1. ordered WS<sub>1.5</sub>Te<sub>0.5</sub> in P2/m: HSE06+D3 theoretical minimum direct band gap 1.783 eV, harmonic average of the effective mass of holes over crystal directions 0.819 m_e